compound & theory & remark & log10(k$_∞$/cm³ molecule⁻¹ s⁻¹) at 100 °C & log10(k$_∞$/cm³ molecule⁻¹ s⁻¹) at 200 °C & log10(k$_∞$/cm³ molecule⁻¹ s⁻¹) at 300 °C & log10(k$_∞$/cm³ molecule⁻¹ s⁻¹) at 400 °C \\
\hline
vapor-phase conversion of Ru(CO)$_4$ into RuH(NH$_2$)(CO)$_4$ via NH$_3$ oxidative addition & transition-state theory with Eckart tunneling on r²SCAN-D4//ωB97X-D3(BJ) & the same calculation in ωB97M-V missed its lab check on rates; may be far slower at low pressure & -23.4 & -21.4 & -19.9 & -18.9 \\